compound, case, method, remark, O(film)–Ti(electrode) contacts per unit interface area [per nm²], minimum distance between O in the film and Ti in the electrode [angstrom], mean interfacial bond length between film O and electrode Ti [angstrom], Zr(film)–Ti(electrode) contacts per unit interface area [per nm²], minimum distance between Zr in the film and Ti in the electrode [angstrom], mean interfacial bond length between film Zr and electrode Ti [angstrom]
ferroelectric o-phase (Pca21) ZrO2 (001) layer between two grounded Ti-terminated TiN (111) contacts, "10 cation planes thick, rock-salt TiN strained to fit the film, abrupt single-domain model, polarization counted from cubic fluorite, at the interface that the polarization points away from", r2SCAN+rVV10, not checked against measurements, 22.5, 2.08, 2.15, 26.3, 2.92, 3.46